Calculated properties

When the (110) surface of HfW2O8 (C2/c) is calculated with DFT-r2SCAN, the ionization potential is 9.46 eV. When the orthorhombic ZnAs(100) surface is calculated with r2SCAN+rVV10, the surface energy per unit area is 0.74 J/m^2.